Computed values

* Zn-doped wurtzite AlN with 18.8% cation substitution and compensating N vacancies on 6.25% of N sites, unstressed, one Al39Zn9N45 SQS, uniform polarity inversion across the flat-layer hexagonal state: r2SCAN+rVV10 c-axis spontaneous polarization, half the polarization change on switching 116.7 μC cm⁻², mean anion displacement relative to the cations 1.132 Å, effective charge of an anion over its travel -2.97 e
* a free-standing (111) film of 3 cation layers cut from polar orthorhombic (Pca21) ZrO2, polar axis c, bare: HSE06 on r2SCAN+rVV10 geometries (remark: not checked against measurements; the k-mesh can miss a band edge) electron affinity from the bulk CBM at the positive polar surface 2.10 eV, electron affinity χ of the negatively poled surface, referenced to the bulk conduction band minimum 2.95 eV
* reaction Hf(N(CH3)2)N* + H* → HfN* + HN(CH3)2* on Hf/N-terminated HfN(100): optB88-vdW//rev-vdW-DF2 (remark: this method puts whole depositions too far uphill; the program warned about an electronic state) reaction energy E_rxn, non-interacting separate adsorbates 1.18 eV
* Ru(0001)-(2×2) with 0.25 ML of O in hcp sites, surface O atom (bonded to 2 Ru, and to Ti of the adsorbate; 0.5 Å above the adsorbate-free surface's top heavy atom) beside intact adsorbed TiI4, coverage 0.99 × 10¹⁴ cm⁻²: PBEsol ΔSCF on r2SCAN+rVV10 geometries (remark: its lab check passed, but had no case like this; partly dissociated, with a bond stretched by over 18%; at best metastable, as a reacted form is lower; a bond of the surface opens) binding energy of the O 1s photoemission line (zero at the Fermi level, calibrated using one measured line) 530.37 eV
* AlF2I* → AlF2* + I* on Al/Ni-terminated NiAl(110): harmonic transition-state theory on r2SCAN+rVV10//rev-vdW-DF2 (remark: the same calculation in rev-vdW-DF2 missed its lab check on barriers; a bond is so stretched that an adsorbate may be little more than its pieces) base-10 logarithm of the forward reaction rate constant in s⁻¹ at 200 °C 9.9, base-10 logarithm of the forward reaction rate constant in s⁻¹ at 300 °C 10.4, base-10 logarithm of the forward reaction rate constant in s⁻¹ at 400 °C 10.7
* quartz (SiO2) (space group P3221, #154), (F_i–C_O) defect complex, charge -1, C1 symmetry, local vibrational mode: the only one, shared by the defect's F and C, in a phonon gap: DFT (r2SCAN) (remark: its lab check passed, but had no case like this) ω_harm 979 cm-1, vibrational frequency in the harmonic approximation with the defect's C labelled as ¹³C rather than ¹²C 957 cm-1
* SiHMe3 adsorbed on bare Ge(100), with buckled dimers (p(2×2)), coverage 0.78 per nm², intact: r2SCAN+rVV10 (remark: this method missed its lab check) binding energy to the surface (negative if bound) -0.76 eV
* reduced-density amorphous InGaZnO4 (ρ = 5.24 g cm⁻³), O atom (bonded to 1 Ga and 3 Zn; 3.41 Å from the defect) at an O vacancy (charge 0; the missing O was bonded to 2 Ga and 1 Zn; nearest metals Ga at 1.4 Å, Ga at 1.6 Å, Zn at 2.2 Å, Ga at 3.3 Å and In at 3.3 Å): HSE06 on r2SCAN geometries (remark: such values missed their lab check; a learned potential made the glass) ¹⁷O quadrupole coupling constant (C_Q) 2.34 MHz
* Cu adatom (single) on Cu(111), top layer Cu_3Ir in composition: RPBE (remark: the same calculation in r2SCAN+rVV10 missed its lab check on metal adatoms; the added element's arrangement is assumed) energy change on adsorbing an isolated atom on the surface (negative if bound) -2.514 eV
* yttrium and tantalum co-doped ZrO2, monoclinic P21/c polymorph, 12.5% and 12.5% of cation sites respectively, stress-free, Zr24Y4Ta4O64 SQS supercell, one configuration: DFT-LDA (remark: not checked against measurements) min(apc, bpc, cpc) 5.091 Å, middle pseudocubic lattice parameter 5.198 Å, long-axis lattice parameter of the pseudocubic cell 5.234 Å
* MnP-type NiSi(010) under a monolayer of hexagonal BN, 114 Å² surface cell: LAK + Boltzmann transport (remark: the same calculation in r2SCAN missed its lab check on pure metals) surface diffuseness 1 − p (0 = fully specular) 0.399, resistivity increase due to surface scattering times film thickness, per surface, for thick films, averaged over the direction of current flow 8.68 μΩ cm nm, (ρ − ρ_bulk)·d per surface of a thick film, current parallel to [100] 4.95 μΩ cm nm, (ρ − ρ_bulk)·d per surface of a thick film, current parallel to [001] 12.42 μΩ cm nm
* SiO2-covered Si(110) capped with HfO2, Si dangling bond (backed by three Si, a centre of the Pb family) near the interface, 0.9 Å deep in Si, interface 4, bottom Si(110)/SiO2 interface: hybrid DFT (HSE06) (remark: one site in one model; this method failed its lab check) effective correlation energy U for defect charge q = 0 0.84 eV
* reaction SiN(C(CH3)(NCH(CH3)2))(CH(CH3)2)* → iPr-amd* + Si* on Ni/Si-terminated NiSi(111), iPr-amd: N,N'-diisopropylacetamidinate: r2SCAN+rVV10//rev-vdW-DF2 (remark: not checked against measurements) reaction energy E_rxn, non-interacting separate adsorbates -0.30 eV
* bare W(110), surface W atom (bonded to 10 W, and to N of the adsorbate; level with the adsorbate-free surface's top heavy atom; one of 4 alike) beside reacted NO (split into N (on W) and O (on W)), coverage 0.88 per nm²: r2SCAN ΔSCF on r2SCAN+rVV10 geometries (remark: its lab check passed, but had no case like this; other products may be lower) binding energy of the W 4f7/2 photoemission line (zero at the Fermi level, calibrated using one measured line) 31.43 eV, W 4f7/2 BE shift from the substrate signal 0.04 eV, W 4f7/2 initial-state shift vs. the substrate line 0.07 eV, final-state contribution to the W 4f7/2 core-level shift relative to the substrate peak -0.03 eV
* polar orthorhombic ZrO2 (space group 29) with a cation-site Ti fraction of 3.12%, no applied stress, one quasirandom Zr31TiO64 supercell, single-domain homogeneous reversal by way of the T phase (P4_2/nmc): HSE06 on r2SCAN+rVV10 geometries calculated energy gap (at the transition state) 5.0 eV
* •O≡Hf3 center near the interface of a-HfO2 with single-layer MoS2, at a depth of 2.0 Å in amorphous HfO2 from interface 1: HSE06+D3(BJ) (remark: one site in one model) net spin moment of the cell at charge -1 0.00 Bohr magnetons, nearest-neighbour distance of the O atom (O–Hf), q = -1 2.154 Å, intrinsic atomic orbital (IAO) partial charge of O in charge state -1 -0.88 e
* solute GeHF2-GeH3 in liquid H2O, pre-attack state, target bond denoted by the dash: ωB97M-V/SMD//B3LYP-D4 Ge(central)–Ge(leaving) Wiberg index 0.94, IAO atomic charge at the Ge centre 1.17 e, intrinsic atomic orbital (IAO) charge of the departing germanium 0.31 e, energy of the highest occupied molecular orbital -10.334 eV, LUMO eigenvalue (state may have diffuse character) 1.119 eV
* SiFN(CH3)2* → SiN(CH3)2* + F* on Co/Si-terminated CoSi(100): rev-vdW-DF2 (remark: this method missed its lab check) activation energy from the adsorbed reactant 0.72 eV
* surface-fluorinated (-111)-oriented monoclinic HfO2 (fluorine areal density 18.3 nm⁻²), intact adsorbed Hf(NMe2)4, coverage 0.76 × 10¹⁴ cm⁻²: r2SCAN on r2SCAN+rVV10 geometries (remark: the surface is metastable, as it has a lower form; a bond of the surface opens) ΔE_vac (adsorbate-covered minus adsorbate-free surface) -2.31 eV
* the aqueous half-reaction [MoF2(OH)3(H2O)]⁻ + H⁺ + e⁻ ⇌ [MoF2(OH)2(H2O)2]⁻: r2SCAN-D4/SMD//B3LYP-D4 with no outer waters (remark: the same calculation in ωB97M-V/SMD missed its lab check; the method's mean absolute error on like measurements is 0.26 V) E° vs SHE -0.85 V
* unpassivated silicon (100) in the p(2×2) tilted-dimer structure, O atom (in CO; bonded to C) of reacted Mo(CO)6 (split into C5MoO5 (on Si) and CO (on Si)), coverage 0.85 × 10¹⁴ cm⁻²: HSE06 ΔSCF on r2SCAN+rVV10 geometries (remark: not checked against measurements; other products may be lower; less sure, as electrons probably drifted into a level that the hole pulls down) core-level O 1s binding-energy shift (relative to O bonded to C in gaseous hexacarbonylmolybdenum) -1.07 eV
* splitting of surface-bound Si2H6 into 2 surface-bound SiH3 fragments on molybdenum(110) with a pre-existing bromine coverage of 3.6 atoms per nm², 1.12 nm² surface supercell: RPBE//rev-vdW-DF2 (remark: only an estimate, as no saddle converged; further bonds break past the saddle) transition-state energy relative to the gas-phase reactant -0.88 eV
* H3O⁺-mediated hydrolysis of the Si–C bond of the SiC or SiCO model cluster Si(CH2SiH3)2(OH)-CH2SiH3 in water, extra explicit H2O: 3, etchant: 1 mol/L, mechanism: dissociative: LC-ωPBE-D3(BJ)/SMD//B3LYP-D4 (remark: this method missed its lab check; probably too high, as the hydronium must stay beside the bond) Gibbs energy change ΔG for forming the prereaction complex from the separated reactants at 25 °C 25.2 kJ/mol, free energy of activation for step 1 (hydrogen transfer) relative to the separate reactants at 25 °C 158.2 kJ/mol, free energy of INT1 (bond still intact) relative to isolated reactants at 25 °C 141.9 kJ/mol, ΔG of IM2 relative to isolated reactants at 25 °C (bond broken, vacated site empty) 130.6 kJ/mol, Gibbs energy of the third intermediate relative to the separated reactants (with the bond broken and nothing in its place, 25 °C) 122.7 kJ/mol, ΔGPC relative to isolated reactants (T = 25 °C) -46.8 kJ/mol
* step Si2H6* + F* → SiH3SiH2* + HF* on the Si-terminated (111) facet of the C54 phase of TiSi2: optB88-vdW//rev-vdW-DF2 (remark: the same calculation in rev-vdW-DF2 missed its lab check) activation barrier with respect to the separately adsorbed reactants 1.71 eV